monoclinic V₂Sr₃O₈ (C2, monoclinic), (001) in-plane biaxial strain of +1.6%; GGA-PBEsol; a-axis length: 9.835 angstrom; cell length b: 5.666 angstrom; cell parameter along the c axis: 7.376 angstrom; ρ_calc: 4.441 g/cm^3; mean nearest-neighbor separation: 1.882 angstrom; shortest V–X distance (X in the first shell): 1.694 angstrom
3R-InCuO₂, +3.38% [0001]/[112̄0] shear strain; HSE; mean nearest-neighbor separation: 1.924 angstrom; shortest O–X distance (X in the first shell): 1.839 angstrom; d_max from O to its first coordination shell: 1.839 angstrom
tetragonal Al₇N₂P₅ (I4̄m2, tetragonal), using the Ga₇N₂P₅ cell parameters; HSE (remark: doubtful); absorption index k at 589 nm: 0.065
tetragonal Y₂ZnSiN₄ (I4̄2m, tetragonal); SevenNet-0 (machine-learned potential); C44: 41.01 GPa; ν_VRH: 0.379; polycrystalline P-wave velocity: 5.983 km/s; transverse elastic wave velocity in the polycrystal: 2.645 km/s; Debye temperature ΘD from the average sound velocity: 362.9 K
monoclinic Hg₉ZnMg₂S₆Te₆ (Cm, monoclinic); B3LYP; calculated minimum direct band gap: 0.610 eV
Hf3IrAu2Al3 (P-62m), at 8 GPa; GGA-PBEsol; DOS within ~0.2 eV of EF: 0.464 states/eV per atom
monoclinic LiNCO (Pm, monoclinic); rev-vdW-DF2; strong-absorption onset (α = 10 μm⁻¹): 4.769 eV; R(589 nm): 10.50 %; index of refraction at 589 nm: 1.959; absorption index k at 589 nm: 0.000; index of refraction at 193 nm: 2.358; absorption index k at 193 nm: 1.880
tetragonal ZnMo (I4/mmm, tetragonal), (100) in-plane biaxial strain of +1%; GGA-PBEsol; DOS within ~0.2 eV of EF: 0.384 states/eV per atom; strain energy Es: 2.874 meV/atom; average of the two in-plane principal stresses (tension taken as positive): 3.131 GPa
trigonal AlGa₇Se₅S₃ (P3m1, trigonal), (0001) in-plane biaxial strain of +1.5%; HSE06+D3; a-axis length: 3.747 angstrom; cell parameter along the c axis: 32.19 angstrom; ρ_calc: 4.268 g/cm^3; mean nearest-neighbor separation: 2.424 angstrom; shortest Al–X distance (X in the first shell): 2.439 angstrom; d_max from Al to its first coordination shell: 2.502 angstrom
tetragonal Al₂Pt₄MnCr (P4/mmm, tetragonal); SevenNet-l3i5 (machine-learned potential) (remark: not the ground state); mean atomic volume: 14.7 A^3/atom
orthorhombic ZrSrSe₃ (Pnma, orthorhombic); r²SCAN; me*: 0.55 mₑ
rhombohedral Fe₃MnSi₄ (R3, rhombohedral), (0001) in-plane biaxial strain of +0.8%; GGA-PBEsol; a-axis length: 6.321 angstrom; cell parameter along the c axis: 7.655 angstrom; ρ_calc: 6.297 g/cm^3; mean nearest-neighbor separation: 2.274 angstrom; shortest Fe–X distance (X in the first shell): 2.275 angstrom; d_max from Fe to its first coordination shell: 2.766 angstrom